Crystal	Space group	System	Theory	Remark	Result
tetragonal rutile SnO2	-	In-on-Sn substitution paired with a H interstitial, charge +1, spin 1/2, about C1 symmetry, nucleus: Sn with 6 O at 2.04 to 2.09 Å, 4.78 Å from the atom with the most spin	r²SCAN on HSE06 geometries	-	net spin on the atom (in its Voronoi cell) 0.000 electrons
4H-SiC	-	Pt-on-Si substitution, 4H polytype, charge -2, spin 1, on the hexagonal site of Si, about C3v symmetry, nucleus: Si with 4 C at 1.80 to 1.90 Å, 3.1 Å from the atom with the most spin, mean of 3 alike	r²SCAN on HSE06 geometries	the ground state is unsure	net spin on the atom (in its Voronoi cell) 0.012 electrons
hexagonal La2O3	-	Co-on-La substitution, charge +1, spin 5/2, about C3v symmetry, nucleus: Co with 4 O at 1.79 to 1.84 Å, part of the defect and with the most spin	r²SCAN on HSE06 geometries	-	net spin on the atom (in its Voronoi cell) 3.132 electrons
Si2N2O	Cmc21	N on O's site next to O on N's site, charge +1, spin 1/2, about C1 symmetry, nucleus: Si with 4 N at 1.70 to 1.72 Å, 1.7 Å from the atom with the most spin	r²SCAN on HSE06 geometries	-	net spin on the atom (in its Voronoi cell) -0.005 electrons
m-HfO2	-	Sn-on-Hf substitution paired with a Sn-on-Hf substitution, charge -1, spin 1/2, about C1 symmetry, nucleus: Sn with 6 O at 2.03 to 2.21 Å, part of the defect, 4.0 Å from the atom with the most spin	PBEsol on HSE06 geometries	this charge is never the stable one	net spin on the atom (in its Voronoi cell) 0.018 electrons
C	Fd-3m	Be on C's site next to a vacancy of C, charge -3, spin 1/2, about Cs symmetry, nucleus: C with 3 C at 1.49 to 1.52 Å, 2.68 Å from the atom with the most spin	r²SCAN on HSE06 geometries	-	net spin on the atom (in its Voronoi cell) 0.002 electrons
low quartz (SiO2)	-	B-on-Si substitution paired with a S-on-O substitution, charge +2, spin 1/2, about C1 symmetry, nucleus: Si with 3 O at 1.58 to 1.60 Å and 1 S at 2.36 Å, 2.36 Å from the atom with the most spin	DD-PBE0 on HSE06 geometries	-	net spin on the atom (in its Voronoi cell) -0.002 electrons
diamond cubic Si	Fd-3m	Au on Si's site next to Se on Si's site, charge +1, spin 1, about C3v symmetry, nucleus: Si with 4 Si at 2.34 to 2.36 Å, 3.86 Å from the atom with the most spin, mean of 6 alike	r²SCAN on HSE06 geometries	the ground state is unsure	net spin on the atom (in its Voronoi cell) 0.041 electrons
C-type Y2O3	-	Ca-on-Y substitution paired with a Si-on-Y substitution, charge -1, spin 1/2, on the Y site with 6 O at a mean 2.28 Å and the Y site with 6 O at a mean 2.28 Å, about C1 symmetry, nucleus: Y with 6 O at 2.20 to 2.66 Å, with the most spin	PBEsol on HSE06 geometries	this charge is never the stable one	net spin on the atom (in its Voronoi cell) 0.210 electrons
diamond-cubic Ge	-	Fe interstitial, at the measured lattice, charge +1, spin 3/2, about C3v symmetry, nucleus: Ge with 4 Ge at 2.43 to 2.44 Å, 4.99 Å from the atom with the most spin	HSE06	-	net spin on the atom (in its Voronoi cell) 0.013 electrons; net s spin on the atom (in its PAW sphere) 0.002 electrons; net p spin on the atom (in its PAW sphere) 0.009 electrons
cubic InP	F-43m, #216	S-on-P substitution paired with the In vacancy, charge 0, spin 1, about Cs symmetry, nucleus: P with 3 In at 2.52 to 2.53 Å, 3.99 Å from the atom with the most spin	HSE06	the ground state is unsure	net spin on the atom (in its Voronoi cell) 0.063 electrons; net s spin on the atom (in its PAW sphere) 0.011 electrons; net p spin on the atom (in its PAW sphere) 0.030 electrons
wurtzite AlN	P63mc, #186	Hf-on-Al substitution paired with a S-on-N substitution, charge +1, spin 1/2, about Cs symmetry, nucleus: Hf with 4 N at 2.03 to 2.40 Å and 1 S at 2.41 Å, part of the defect and with the most spin	HSE06	-	net spin on the atom (in its Voronoi cell) 0.510 electrons; net s spin on the atom (in its PAW sphere) 0.002 electrons; net p spin on the atom (in its PAW sphere) 0.003 electrons; net d spin on the atom (in its PAW sphere) 0.421 electrons
monoclinic ZrO2	P21/c, #14	F-on-O substitution paired with a F-on-O substitution, charge +1, spin 1/2, on the O site with 3 Zr at a mean 2.09 Å and the O site with 3 Zr at a mean 2.09 Å, about C1 symmetry, nucleus: Zr with 7 O at 2.05 to 2.25 Å, 3.34 Å from the atom with the most spin	PBEsol on HSE06 geometries	-	net spin on the atom (in its Voronoi cell) 0.043 electrons
zinc-blende GaAs	F-43m, #216	Ga antisite on the As site paired with a Ga antisite on the As site, charge -1, spin 1/2, about C1 symmetry, nucleus: Ga with 3 As at 2.45 to 2.53 Å and 1 Ga at 2.54 Å, 2.54 Å from the atom with the most spin	r²SCAN on HSE06 geometries	sensitive to the k-mesh	net spin on the atom (in its Voronoi cell) 0.038 electrons
zinc-blende GaP	F-43m	Nb on Ga's site, charge +1, spin 1/2, about D2d symmetry, nucleus: P with 4 Ga at 2.35 to 2.37 Å, 5.94 Å from the atom with the most spin, mean of 4 alike	r²SCAN on HSE06 geometries	-	net spin on the atom (in its Voronoi cell) -0.002 electrons
ordered Hf0.5Zr0.5O2	Pc, #7	Al-on-Zr substitution paired with a Ta-on-Hf substitution, polar orthorhombic phase, Hf and Zr in alternate (001) planes, charge +1, spin 1/2, about C1 symmetry, nucleus: Ta with 7 O at 1.93 to 2.22 Å, part of the defect, 3.25 Å from the atom with the most spin	r²SCAN on HSE06 geometries	a lower, rearranged state exists	net spin on the atom (in its Voronoi cell) -0.003 electrons
beta-Si3N4	P63/m, #176	Hf-on-Si substitution paired with a Si antisite on the N site, charge -2, spin 1/2, on the N site with 3 Si at a mean 1.74 Å, about C1 symmetry, nucleus: Si with 3 N at 1.75 to 1.87 Å and 1 Si at 2.46 Å, 2.46 Å from the atom with the most spin	HSE06	-	net spin on the atom (in its Voronoi cell) 0.008 electrons; net s spin on the atom (in its PAW sphere) -0.001 electrons; net p spin on the atom (in its PAW sphere) -0.001 electrons
wurtzite GaN	P63mc, #186	Pt-on-Ga substitution, charge -1, spin 1, about C3v symmetry, nucleus: Ga with 4 N at 1.93 to 1.95 Å, 6.38 Å from the atom with the most spin, mean of 6 alike	DD-PBE0 on HSE06 geometries	-	net spin on the atom (in its Voronoi cell) 0.001 electrons
hafnon (HfSiO4)	-	La-on-Hf substitution paired with a P-on-Si substitution, charge +1, spin 1/2, about C2v symmetry, nucleus: La with 8 O at 2.29 to 2.49 Å, part of the defect, 2.43 Å from the atom with the most spin	r²SCAN on HSE06 geometries	not a gapped ground state in this method	net spin on the atom (in its Voronoi cell) 0.022 electrons